{"compound": "aqueous cleavage of the Si-O bond of Si(OH)2(O⁻)-OSiH3 (a cluster model of SiO2 in an alkali) by water", "system": "associative route in pure H₂O, 3 explicit waters in addition to the reactants", "method": "ωB97M-V/SMD//B3LYP-D4", "remark": "this method missed its lab check", "free energy of the pre-reaction complex with respect to the isolated reactants at 25 °C [kJ/mol]": -16.3, "ΔG of TS1 for Si-O bond formation at 25 °C with respect to the separate reactants [kJ/mol]": 35.7, "free energy of the adduct intermediate relative to the isolated reactants at 25 °C [kJ/mol]": 6.2, "Gibbs energy of the Si–O cleavage transition state (TS2) at 25 °C measured from the reactants at infinite separation [kJ/mol]": 27.6, "ΔG(separated reactants → product complex) at 25 °C [kJ/mol]": -13.2}
{"compound": "amorphous InGaZnO4", "system": "H atom (of a hydroxyl; nearest O at 1.046 and 1.56 Å; its O has Ga at 1.86 Å (which has 4 O), Ga at 1.91 Å (4 O)) at an O vacancy holding two H (charge +2; as one H on metal and a hydroxyl; the missing O was bonded to 1 In, 1 Ga and 1 Zn; nearest metals Zn at 1.9 Å, Ga at 2.0 Å, In at 2.5 Å, Ga at 2.7 Å and Ga at 3.1 Å)", "method": "HSE06 on r2SCAN geometries", "remark": "such values missed their lab check, which had only other elements; a learned potential made the glass", "²H C_Q [MHz]": 0.112, "quadrupolar asymmetry parameter η_Q": 0.17}
{"compound": "dried amorphous SiO2 substrate with exposed, strained silicon sites and 1.4 × 10¹⁴ free OH groups per cm²", "system": "C atom (bonded to 3 H and Al; one of 2 alike) of intact adsorbed AlMe3, adsorption density 0.69 nm⁻²", "method": "HSE06 ΔSCF on r2SCAN+rVV10 geometries", "remark": "its lab check passed, but had no case like this; one small patch, and a learned potential made the glass; the surface is metastable, as it has a lower form; partly dissociated, with a bond stretched by over 18%; at best metastable, as a reacted form is lower", "carbon 1s ionisation energy referred to the adsorbate-free surface's vacuum level after calibration against a single measured line [eV]": 289.72}
{"compound": "reaction 12 CoSi2(s) + Co(Me-amd)2(g) → Si3N4(s) + 13 CoSi(s) + 8 SiC(s) + 9 H2(g)", "system": "Me-amd: N,N'-dimethylacetamidinate", "method": "RPBE//rev-vdW-DF2", "remark": "this method missed its lab check, putting depositions too far uphill", "ΔE_el for the reaction [eV]": -7.06, "free energy change of the reaction at 200 °C, 1 bar of each gas [eV]": -12.00, "free energy change of the reaction at 300 °C, 1 bar of each gas [eV]": -12.64, "free energy change of the reaction at 400 °C, 1 bar of each gas [eV]": -13.27}
{"compound": "rutile phase of TiO2", "system": "(101) film clamped to the lattice of SnO2, space group Pc, the ideal rutile cell's axes, single domain at 0 K and fixed strain", "method": "LDA", "remark": "the same calculation in r2SCAN+rVV10 missed its lab check; the cell is polar, so this may be a frozen ferroelectric's response; r2SCAN+rVV10 missed a lab check of how strain shifts anatase's soft mode; undoped rutile TiO2 comes out much too soft", "out-of-plane ΔP at 1 MV/cm (softer polarity) [μC/cm2]": 16.22, "out-of-plane energy storage density at 1 MV/cm (softer polarity) [J/cm³]": 7.85}
{"compound": "monoclinic (P21/c) ZrO2 with Sn on 6.25% of the cation sites", "system": "stress-free, one quasi-random Zr30Sn2O64 cell", "method": "PBEsol", "remark": "not checked against measurements", "shortest pseudocubic lattice parameter [Å]": 5.128, "middle pseudocubic lattice parameter [Å]": 5.203, "longest pseudocubic lattice parameter [Å]": 5.305}
{"compound": "Si3N4 (amorphous, 4.3 F and 4.3 NH per nm² of surface)", "system": "reaction F* + MoCl5 → Cl* + MoFCl4, at a gas pressure of 10 Pa, in a 1.16 nm² simulation cell", "method": "transition-state theory on r2SCAN+rVV10", "remark": "this method missed its lab check on sticking probabilities; a lower path may exist; its edge-sharing tetrahedra may be unusually reactive; one patch of a glass that a learned potential made; the slab has a lower form; with estimated vibrations", "log10 of the frequency factor for reaction of the adsorbed molecule in s⁻¹ at 250 °C": 13.0, "log10 k_fwd (k_fwd in s⁻¹, adsorbed reactant) at 250 °C": -0.7}
{"compound": "pristine rhodium (111) substrate", "system": "surface Rh atom (bonded to 9 Rh, and to C of the adsorbate; 0.1 Å above the adsorbate-free surface's top heavy atom; one of 3 alike) beside reacted Co(CO)3(NO) (split into C2CoNO3 (on Rh) and CO (on Rh)), adsorption density 1.01 nm⁻²", "method": "PBEsol ΔSCF on r2SCAN+rVV10 geometries", "remark": "its lab check passed, but had no case like this; other products may be lower", "rhodium 3d5/2 electron binding energy below the Fermi level after calibration against a single experimental peak [eV]": 306.90, "ΔE_B(Rh 3d5/2) relative to the substrate line [eV]": -0.32}